We ran r2SCAN+rVV10 on Ca2BiAs2 [P4/mbm] and found that its reflectance trough wavelength is 570 nm and its reflectance at the local minimum of the reflection spectrum is 45 %.
When Zn4PtRhLa2 [Amm2] is calculated with r2SCAN meta-GGA, the reflectance trough wavelength is 630 nm and the reflectance at the local minimum of the reflection spectrum is 49 %.